DFT results

Q: What does r2SCAN give for V4Te3Se5 (space group Pm)?
A: The density is 6.300 g/cm³, the average nearest-neighbour interatomic distance is 2.489 Å, the cell length a is 6.130 Å, the b-axis length is 3.428 Å, the c-axis length is 12.32 Å and the conventional-cell β is 91.92 deg.

Q: What does r2SCAN give for LaFeSe3 (space group Pnma) (spins alternating (010) planes)?
A: The density is 6.023 g/cm³ and the average nearest-neighbour interatomic distance is 2.631 Å.

Task: estimate the HSE06 result for LiSbO3 (space group R-3c).
Answer: density 5.709 g/cm³, average nearest-neighbour interatomic distance 1.924 Å, cell length a 5.141 Å, c-axis length 13.47 Å and mean Sb-site bond distance (CN = 6) 1.974 Å

Q: What does r2SCAN give for InCr4NiSe8 (space group F-43m) (+0.75% uniaxial strain along [001])?
A: The density is 5.643 g/cm³, the average nearest-neighbour interatomic distance is 2.501 Å, the shortest In–neighbor distance in the first coordination shell is 2.559 Å, the maximum distance from In to its first-shell neighbors is 2.559 Å and the average strain perpendicular to the loading direction is -0.333 %.

Task: estimate the PBEsol result for MnCoIn (space group I4mm).
Answer: density 8.735 g/cm³, average nearest-neighbour interatomic distance 2.563 Å, cell length a 3.101 Å, c-axis length 9.040 Å and mean In-site bond distance (CN = 14) 2.871 Å

Q: What does PBEsol give for C15 LaOs2 (space group Fd-3m)?
A: The density is 15.35 g/cm³, the average nearest-neighbour interatomic distance is 2.864 Å, the cell length a is 7.661 Å and the mean La-site bond distance (CN = 16) is 3.211 Å.
When it is measured, a = 7.737 Å (C15).

Task: estimate the HSE06 result for SrPdBr6 (space group R-3).
Answer: density 4.470 g/cm³, average nearest-neighbour interatomic distance 2.555 Å, cell length a 6.778 Å, c-axis length 18.87 Å and mean first-shell distance at the Br site 2.472 Å

Task: estimate the PBEsol result for AgAsF4 (space group Pmn21).
Answer: density 5.592 g/cm³, average nearest-neighbour interatomic distance 2.072 Å, cell length a 3.402 Å, c-axis length 7.438 Å and mean As-site bond distance (CN = 9) 2.371 Å

Q: What does r2SCAN give for TiW3Co8 (space group P-4m2)?
A: The density is 12.02 g/cm³, the average nearest-neighbour interatomic distance is 2.479 Å, the cell length a is 4.712 Å, the c-axis length is 6.664 Å and the mean Ti-site bond distance (CN = 16) is 2.800 Å.

Task: estimate the r2SCAN+rVV10 result for CrAs3Se6S2 (space group C2/m).
Answer: density 5.122 g/cm³, average nearest-neighbour interatomic distance 2.477 Å, cell length a 12.27 Å, b-axis length 7.159 Å, c-axis length 7.313 Å and conventional-cell β 124.7 deg

Q: What does rVV10 give for CBr2OS (space group P21/c)?
A: The density is 3.113 g/cm³, the average nearest-neighbour interatomic distance is 1.680 Å, the cell length a is 6.038 Å, the c-axis length is 7.355 Å, the conventional-cell β is 97.36 deg and the mean first-shell distance at the Br site is 2.140 Å.

Q: What does PBEsol give for RuPtAl (space group Cmcm)?
A: The density is 12.74 g/cm³, the average nearest-neighbour interatomic distance is 2.629 Å, the cell length a is 3.674 Å, the b-axis length is 11.81 Å, the c-axis length is 3.881 Å and the mean Pt-site bond distance (CN = 14) is 2.855 Å.

Task: estimate the r2SCAN result for Zr4HfWN6 (space group C2/m).
Answer: density 8.374 g/cm³, average nearest-neighbour interatomic distance 2.114 Å, cell length a 12.74 Å, b-axis length 3.251 Å, c-axis length 8.161 Å and conventional-cell β 107.9 deg

Task: estimate the r2SCAN result for Pt2RuAl4 (space group R3m).
Answer: density 9.503 g/cm³, average nearest-neighbour interatomic distance 2.560 Å, cell length a 2.869 Å, c-axis length 44.05 Å and mean Pt-site bond distance (CN = 12) 2.757 Å

Q: What does r2SCAN+rVV10 give for AgWP2S6 (space group P2/c)?
A: The density is 4.557 g/cm³, the average nearest-neighbour interatomic distance is 2.124 Å, the cell length a is 6.634 Å, the b-axis length is 11.00 Å, the c-axis length is 5.639 Å and the conventional-cell β is 104.8 deg.

Task: estimate the r2SCAN result for InGa2BSb4 (space group R3m).
Answer: density 5.645 g/cm³, average nearest-neighbour interatomic distance 2.545 Å, cell length a 4.258 Å, c-axis length 42.26 Å and mean first-shell distance at the Sb site 2.623 Å

Task: estimate the PBEsol result for Fe3N2 (space group R-3c).
Answer: density 7.762 g/cm³, average nearest-neighbour interatomic distance 1.849 Å, cell length a 4.695 Å, c-axis length 13.15 Å and mean Fe-site bond distance (CN = 4) 1.905 Å

Task: estimate the r2SCAN result for V3NbAl2N2 (space group P3m1).
Answer: density 5.600 g/cm³, average nearest-neighbour interatomic distance 2.205 Å, cell length a 2.886 Å, c-axis length 13.48 Å and mean V-site bond distance (CN = 3) 2.007 Å

Q: What does r2SCAN give for TiTaCo6 (space group Fm-3m)?
A: The density is 10.59 g/cm³, the average nearest-neighbour interatomic distance is 2.527 Å, the cell length a is 7.149 Å and the mean Ta-site bond distance (CN = 12) is 2.527 Å.

Q: What does r2SCAN give for Zr7Mo (space group I4/mmm)?
A: The density is 6.977 g/cm³, the average nearest-neighbour interatomic distance is 2.999 Å, the cell length a is 4.931 Å, the c-axis length is 14.38 Å and the mean first-shell distance at the Zr site is 3.205 Å.

Task: estimate the PBEsol result for C6H28N6S6Si2 (space group P-1).
Answer: density 1.470 g/cm³, average nearest-neighbour interatomic distance 1.251 Å, cell length a 8.596 Å, b-axis length 10.42 Å, c-axis length 11.94 Å and mean Si-site bond distance (CN = 4) 2.143 Å

Q: What does PBEsol give for SrAuBiSe3 (space group P21/m)?
A: The density is 7.940 g/cm³, the average nearest-neighbour interatomic distance is 2.768 Å, the cell length a is 8.246 Å, the b-axis length is 4.061 Å, the c-axis length is 9.793 Å and the conventional-cell β is 111.3 deg.

Task: estimate the r2SCAN result for Ba2TiSnO6 (space group P4/mmm).
Answer: density 6.643 g/cm³, average nearest-neighbour interatomic distance 2.170 Å, cell length a 4.070 Å, c-axis length 8.106 Å and mean Sn-site bond distance (CN = 6) 2.056 Å

Q: What does HSE06 give for CdBeSSe (space group R3m)?
A: The density is 4.576 g/cm³, the average nearest-neighbour interatomic distance is 2.279 Å, the cell length a is 3.864 Å, the c-axis length is 39.15 Å and the mean Be-site bond distance (CN = 4) is 2.260 Å.